Within PET-MAD (a learned potential, unrelaxed), selenium incorporated interstitially in an amorphous Ti0.50Si0.50 film contacting Si (site 3 of sample 22, with 1 titanium and 6 silicon neighbors) is found to have an E_seg relative to the bulk of 1.99 eV.